Calculated properties

## MgCdSn₂P₄ in I-4, tetragonal
r2SCAN results
formation energy per atom: -0.30 eV per atom

## Y₂Al₂O₅Cl₂ in I4/mmm, tetragonal
r2SCAN+D4 results
formation energy per atom: -3.27 eV per atom